First-principles data

rev-vdW-DF2 gives cubic InBiBa<sub>2</sub>O<sub>6</sub> (Fm-3m, cubic) a calculated E<sub>g</sub> of 0.0 eV.
an optimally tuned hybrid (PBE-based) gives RbLiWO4 (I-4) a tuned amount of Fock exchange in the short range of 31.0 % and a spread Ω of the Wannier function used in the optimal tuning of 3.12 Å².
DFT (r2SCAN) predicts that cubic sodium tetraselenophosphate has a theoretical density of 3.54 g/cm³ and a cohesive energy of 3.00 eV per atom.
hybrid DFT (HSE06) predicts that antifluorite lithium telluride has a heat of formation of -1.2 eV per atom. In the lab, it shows a formation enthalpy of -355.64 kJ/mol (298.15 K).
DFT (r2SCAN) gives Sc2Zr4NbIr3 (P4/mbm) a theoretical density of 9.04 g/cm³, a signed distance to the hull of all other phases (positive above) of 122 meV/atom, a cohesive energy of 6.47 eV per atom and a DOS(E<sub>F</sub>) of 0.75 per eV per atom.
DFT (r2SCAN) predicts that tetragonal AlAgH<sub>4</sub> (I-4, tetragonal) has a cell volume per atom of 14 Å^3/atom.
DFT (r2SCAN) gives inverse spinel magnesium orthostannate (Imma, orthorhombic) a conduction-band effective mass of 0.33 m₀.
DFT (r2SCAN) predicts that trigonal Cd<sub>2</sub>Rb<sub>2</sub>Si<sub>2</sub>O<sub>7</sub> (P-31m, trigonal) has a theoretical density of 5.34 g/cm³, a signed distance to the hull of all other phases (positive above) of 21 meV/atom and a cohesive energy of 4.78 eV per atom.
DFT-PBEsol predicts that tetragonal Ru<sub>2</sub>ScSi<sub>2</sub> (I4/mmm, tetragonal) has a magnetic moment per atom of 0.0 μB/atom.
r2SCAN+rVV10 gives monoclinic Na<sub>3</sub>Sb<sub>2</sub>Br<sub>9</sub> (C2, monoclinic) a heat of formation of -1.1 eV per atom.
DFT-PBEsol gives a rhombohedral Sn<sub>3</sub>CdP<sub>8</sub>(10-11) slab (R-3, rhombohedral) a specific surface energy of 0.5 J m-2.
DFT (r2SCAN) gives monoclinic sodium trioxovanadate(V) (NaVO<sub>3</sub>) (Cc, monoclinic) a theoretical density of 3.66 g/cm³ and a cohesive energy of 5.29 eV per atom. In the lab, NaVO3 (β, metamunirite, Pnma) shows a density of 2.92 g/cm³ (calculated from unit cell, X-ray).
DFT (r2SCAN) gives tetragonal PbYbLa<sub>2</sub> (P4/mmm, tetragonal) (remark: the magnetic order is undecided) a maximum magnetic moment on an individual atom of 0.12 μB, a volume magnetization μ<sub>0M</sub> of 0.04 T, an absolute DOS spin polarization at E<sub>F</sub> of 3 % and an energy of the lowest non-ferromagnetic order relative to the ferromagnetic state of 1 meV per magnetic atom.
r2SCAN with independent particles and HSE06's gap, where absorption reaches 1 per μm gives RbK2TeO3F (Cm, No. 8) (gap: HSE06, wavelength: 532, thickness: 500) a photon energy at which the absorption coefficient reaches 1 μm⁻¹ of 5.18 eV.
r2SCAN+rVV10 predicts that orthorhombic Al<sub>11</sub>La<sub>3</sub> (Immm, orthorhombic) has a principal component of the electric field gradient at the aluminum nucleus of -1.87 10²¹ V/m², a field-gradient asymmetry (V<sub>xx</sub> − V<sub>yy</sub>)/V<sub>zz</sub> at the Al nucleus of 0.86 and a highest nuclear quadrupole resonance frequency of ²⁷Al of 1.79 MHz.
DFT-PBE predicts that hexagonal SnCu<sub>2</sub>Li (P6<sub>3</sub>/mmc, hexagonal) has a theoretical density of 6.77 g/cm³, a signed distance to the hull of all other phases (positive above) of 1 meV/atom, a cohesive energy of 3.15 eV per atom and a DOS(E<sub>F</sub>) of 0.23 per eV per atom.
DFT (r2SCAN) predicts that tetragonal AlHoSiO (P4/nmm, tetragonal) has a cell volume per atom of 17 Å^3/atom.
hybrid DFT (HSE06) gives Y2CS (R-3m) a calculated E<sub>g</sub>^dir of 0.74 eV.
DFT (r2SCAN) predicts that cubic AgPtCa<sub>2</sub> (Fm-3m, cubic) has a heat of formation of -0.6 eV per atom.
PET-OMat, anharmonic (SCPH), static frequency at 300 K, on a structure that the potential relaxed and DFT didn't predicts that orthorhombic ScYTe<sub>3</sub> (Fddd, orthorhombic) (temperature: 300) has a static SCPH frequency of the lowest zone-center optical mode at 300 K using an MLIP of 36 cm^-1.
r2SCAN with independent particles and HSE06's gap predicts that orthorhombic YSBr (Pmmn, orthorhombic) has an ε<sub>∞</sub> (IPA) of 4.18, a ν<sub>d</sub> of 18.3, a difference in optical absorption threshold between polarizations of 0.26 eV and an optical absorption coefficient α at 589 nm of 0.00 per μm.
DFT (r2SCAN) predicts that cubic CdZr<sub>3</sub>N (Pm-3m, cubic) has a theoretical density of 7.30 g/cm³, a signed distance to the hull of all other phases (positive above) of 25 meV/atom, a cohesive energy of 5.48 eV per atom and a DOS(E<sub>F</sub>) of 0.52 per eV per atom.
DFT (r2SCAN) gives LiNi2Ga3 (P-3m1) a heat of formation of -0.4 eV per atom.
r2SCAN+U predicts that rutile ferrous fluoride (P4<sub>2</sub>/mnm, tetragonal) has a theoretical density of 4.24 g/cm³ and a signed distance to the hull of all other phases (positive above) of -193 meV/atom. In the lab, it shows a density of 4.28 g/cm³ (rutile).
DFT (r2SCAN) predicts that orthorhombic tantalum monohydride (TaH) (Cccm, orthorhombic) has a theoretical density of 14.81 g/cm³, a signed distance to the hull of all other phases (positive above) of -10 meV/atom, a cohesive energy of 5.36 eV per atom and a DOS(E<sub>F</sub>) of 0.21 per eV per atom. Measurements on TaH (phase not stated) find a density of 15.1 g/cm³ (given as specific gravity).
DFT (r2SCAN) predicts that monoclinic LaN<sub>2</sub> (C2/c, monoclinic) has a heat of formation of -1.0 eV per atom.
DFT (r2SCAN) gives Heusler InNi<sub>2</sub>Mg (Fm-3m, cubic) a ρ<sub>ph</sub>(300 K) along the best-conducting direction (r2SCAN) of 6.37 μΩ·cm, a r2SCAN electrical resistivity anisotropy ratio (max/min) of 1, a Ziman resistivity ρ<sub>e</sub>-ph at T = 77 K (r²SCAN) of 1.16 μΩ·cm, a temperature coefficient of the phonon-limited resistivity at 300 K in r2SCAN of 0.35 % per K, a Drude relaxation time at 300 K (r2SCAN) of 17.5 fs and a Drude plasma frequency calculated with r2SCAN of 6.63 eV.
r2SCAN+rVV10 predicts that cubic MgSeS (P2<sub>1</sub>3, cubic) has a theoretical density of 3.66 g/cm³, a signed distance to the hull of all other phases (positive above) of 74 meV/atom and a cohesive energy of 3.59 eV per atom.
DFT (r2SCAN) predicts that δ-niobium dihydride has a bulk resistivity at room temperature of 13 μΩ·cm.
DFT-PBE predicts that tetragonal Bi<sub>4</sub>AuRb<sub>3</sub> (P-4m2, tetragonal) has a heat of formation of -0.2 eV per atom.
hybrid DFT (HSE06) gives CuAlSbI (R3m) a cell volume per atom of 29 Å^3/atom.
DFT (r2SCAN) gives SrCaPd2P2 (P-6m2) a magnetic moment per atom of 0.0 μB/atom.